Simulation summary

Q: What does TASK give for an extra hydrogen atom in an interstitial position near the boundary between SiO2 (amorphous) and MoS2 (monolayer) (0.4 Å into the monolayer MoS2 from interface 2, bonded to 1 O at charge +1, bonded to 1 S at charge -1) (remark: one site in one model; a metastable level in HSE06; the same calculation in HSE06 missed its lab check)?
A: The defect level (0/-1) above the valence band edge of monolayer MoS2 is 1.75 eV.

Task: estimate the HISS result for a complex of one sulfur vacancy and 2 hydrogen atoms near the interface of amorphous HfO2 on single-layer MoS2 (1.5 Å into the monolayer MoS2 from interface 1) (remark: one site in one model; the passivant doesn't stay bonded at the defect; a broken-symmetry spin state; its depth differs with its charge; the same calculation in HSE06 missed its lab check).
Answer: defect level (+1/0) above the valence band edge of monolayer MoS2 1.91 eV

Q: What does HISS give for S on O's site near the interface of amorphous Al2O3 on monolayer MoS2 (6.6 Å into the amorphous Al2O3 from interface 1, at a site bonded to 3 Al) (remark: one site in one model; a metastable level in HSE06; the same calculation in HSE06 missed its lab check)?
A: The defect level (+1/0) above the valence band edge of monolayer MoS2 is 0.00 eV.